DFT results

When PbS<sub>2</sub> (lead disulfide) [P6<sub>3</sub>mc, no. 186] is calculated with HSE06, the calculated direct gap E<sub>g</sub>,dir is 0.999 eV.
We ran MACE-MPA-0+D3(BJ) (machine-learned potential) on the magnesium vanadium fluoride MgVF<sub>6</sub> [C2/m, no. 12] and found that its cell volume per atom is 14.4 Å³/atom.
We ran r2SCAN-L on the scandium copper oxide ScCu<sub>2</sub>O<sub>4</sub> [I4<sub>1</sub>/a, no. 88] and found that its electronic density of states near the Fermi level (within about 0.4 eV) is 0.305 states/eV per atom, its electron spin polarization in an energy window around E<sub>F</sub> is 66.20 % and its highest spin magnetic moment among all atomic sites is 0.287 μB.
We ran HSE06 on Pr<sub>2</sub>Zr<sub>2</sub>O<sub>5</sub>S<sub>2</sub> [I4/mmm, no. 139] ((001) biaxial strain, ε<sub>∥</sub> = +3%, ε<sub>⊥</sub> = 0) and found that its magnetic moment per atom is 0.36 μ_B/atom.
When cubic perovskite BaMoO<sub>3</sub> [Pm-3m, no. 221] is calculated with PBEsol, the electronic density of states near the Fermi level (within about 0.2 eV) is 0.375 states/eV per atom, the Voigt–Reuss–Hill shear modulus is 102.3 GPa, the Hill-averaged Young's modulus is 261.3 GPa, the elastic modulus C<sub>11</sub> is 356.0 GPa, the elastic modulus C<sub>12</sub> is 114.8 GPa and the elastic modulus C<sub>44</sub> is 91.66 GPa. As measured, it has a shear modulus of 94 GPa (cubic perovskite).
When the La-Rh-Al-Sn compound La<sub>3</sub>RhAl<sub>3</sub>Sn<sub>2</sub> [P-62m, no. 189] is calculated with BLYP, the electronic density of states near the Fermi level (within about 0.2 eV) is 0.448 states/eV per atom.
We ran MACE-MPA-0 (machine-learned potential) on the Y-Pd-Al compound YPd<sub>5</sub>Al<sub>4</sub> [P4/mmm, no. 123] (-0.75% axial strain in the [100] direction) and found that its strain energy is 0.170 meV per atom and its σ (uniaxial, tension positive) is -0.465 GPa.
We ran HISS on Fe2NiB3 [R32] (remark: doubtful: a missing or small moment may come from starting with too little spin, or none) and found that its cell volume per atom is 7.9 Å³/atom.
When the Y-Ti-Cu compound YTiCu<sub>6</sub> [Pmm2, no. 25] is calculated with LDA, the electronic density of states near the Fermi level (within about 0.2 eV) is 0.643 states/eV per atom.
When the niobium molybdenum manganese silicide NbMo<sub>2</sub>Mn<sub>6</sub>Si<sub>3</sub> [C2/m, no. 12] is calculated with r²SCAN, the mean bond length between the Nb site and its 8 nearest neighbours is 2.515 angstrom.
When the Ta-W-Cu compound TaW<sub>2</sub>Cu [Fm-3m, no. 225] is calculated with PET-MAD-S 1.6 (machine-learned potential) (remark: without LO-TO splitting), the ω<sub>max</sub>(Γ) is 202 cm-1.
When the Mn-Co-Pt-Ni compound Mn<sub>3</sub>Co<sub>2</sub>PtNi<sub>2</sub> [Fmmm, no. 69] is calculated with PBEsol (remark: doubtful), the magnetic moment per atom is 0.54 μ_B/atom.
We ran DD-r2SCANH on BaPb2Te3 [P-3m1] (-1% biaxial strain in the (0001) plane) and found that its calculated energy gap is 1.88 eV.
We ran r²SCAN on wurtzstannite Cu<sub>2</sub>HgGeS<sub>4</sub> ((010) biaxial strain, ε<sub>∥</sub> = +2.25%, ε<sub>⊥</sub> = 0) (remark: doubtful: two programs disagree under PBEsol) and found that its strain energy is 9.943 meV per atom.
When Cu<sub>2</sub>CdSnS<sub>4</sub> (copper cadmium tin sulphide) [Ama2, no. 40] is calculated with MACE-MPA-0 (machine-learned potential), the formation energy is -0.34 eV/atom.
We ran r²SCAN on the yttrium iridium silicide YIr<sub>3</sub>Si<sub>2</sub> [P6/mmm, no. 191] and found that its electronic density of states near the Fermi level (within about 0.2 eV) is 0.292 states/eV per atom.
When ordered AlSb<sub>0.25</sub>As<sub>0.75</sub> [Amm2, no. 38] is calculated with r2SCAN+D4 (remark: doubtful), the electron effective mass is 0.30 m0.
When the V-W compound VW<sub>2</sub> [I4/mmm, no. 139] is calculated with OFR2, the cell volume per atom is 14.8 Å³/atom.
We ran r²SCAN on HfSe<sub>3</sub> (hafnium triselenide) [P2<sub>1</sub>/m, no. 11] (biaxially strained by -1% in the (001) plane) and found that its median of the optical transition energies is 4.381 eV.
When the Pt-Cu-Al compound Pt<sub>4</sub>CuAl<sub>3</sub> [P2/m, no. 10] is calculated with HSE06, the calculated energy gap is 0.00 eV.
When SeF6 [Im-3m] (at 6 GPa) is calculated with rev-vdW-DF2 (remark: without LO-TO splitting), the ω<sub>max</sub>(Γ) is 720 cm-1.
We ran r²SCAN on the Fe-Pd-Ni compound Fe<sub>2</sub>Pd<sub>2</sub>Ni<sub>3</sub> [C2/m, no. 12] (biaxially strained by +0.8% in the (001) plane) and found that its magnetic moment per atom is 1.27 μ_B/atom.
When the magnesium lead tin sulfide Mg<sub>2</sub>PbSnS<sub>4</sub> [P2/m, no. 10] is calculated with HSE06, the calculated direct gap E<sub>g</sub>,dir is 1.525 eV.
When Cr2OSBr2 [Pmmn] (at 1.5 GPa) is calculated with PBE0, the calculated energy gap is 2.84 eV.